Calculated properties

DFT (LDA) run on Sn₂Si₄C₅Ge (space group Pmm2), pressure: 5 GPa finished: computed energy gap = 0.00 eV
DFT-PBEsol run on GdCu₂P₂ (space group I4/mmm) finished: computed energy gap = 0.00 eV
DFT-PBEsol run on Ba₆MgPbO₂ (space group Fm3̄m), biaxially strained by +1% in the (001) plane finished: computed energy gap = 0.00 eV
DFT-PBEsol run on MnP-type vanadium(II) sulfide, biaxially strained by -2.4% in the (010) plane finished: computed energy gap = 0.00 eV
DFT-HSE06 run on Ta₂TiMoSi₄ (space group Pmm2), +1% [010] uniaxial strain, lateral dimensions fixed finished: computed energy gap = 0.00 eV
WC run on AlBiO₃ (space group C2/m), in the ScBiO₃ lattice finished: computed energy gap = 2.21 eV
optB88-vdW run on TiPtS₂Se₂ (space group P3̄m1), biaxially strained by -2.25% in the (112̄0) plane finished: computed energy gap = 0.00 eV
DFT-HSE06 run on CaZnC₂O₆ (space group R3̄) finished: computed energy gap = 6.16 eV